Computed values

According to LDA, IrCo(11-20) (#187) (7.9 Å thick) (remark: doubtful: it includes the strain energy of another functional's geometry) has a surface energy of 3.32 J/m2.
At the PBEsol level, Ca4Rh2Zn3(100) (#12) (14.5 Å thick) shows a surface energy of 0.59 J/m2.
At the r2SCAN level, CaGa4(100) (#139) (13.0 Å thick) shows a surface energy of 0.72 J/m2.
According to optPBE-vdW, InGa2As2Sb(100) (#119) (6.3 Å thick) (remark: doubtful: it includes the strain energy of another functional's geometry) has a surface energy of 0.60 J/m2.
At the r2SCAN level, the (010) surface of CaLaNiCu (Amm2) (5.9 Å film) shows a surface energy of 1.02 J/m2.
According to HSE06, LaAuS2(010) (#12) (11.5 Å thick) (remark: doubtful: it includes the strain energy of another functional's geometry) has a surface energy of 0.50 J/m2.
At the HSE06 level, calcium metaniobate(010) (#12) (3.8 Å thick) shows a surface energy of 0.73 J/m2.
According to r2SCAN, Nb8Au(101) (#139) (6.4 Å thick) has a surface energy of 2.49 J/m2.
At the PBEsol level, the (110) surface of Mg5Rh4In (P4/mmm) (8.8 Å film) shows a surface energy of 1.49 J/m2.
According to vdW-DF-cx, the (100) surface of La4Pd2Ag5 (P2/m) (14.8 Å film) (remark: doubtful: it includes the strain energy of another functional's geometry) has a surface energy of 1.24 J/m2.
According to BEEF-vdW, Ru5Ni(10-10) (#155) (4.0 Å thick) (remark: doubtful: it includes the strain energy of another functional's geometry) has a surface energy of 2.97 J/m2.
According to HSE06, Co5Te6(10-11) (#148) (16.2 Å thick) (remark: doubtful: it includes the strain energy of another functional's geometry) has a surface energy of 0.69 J/m2.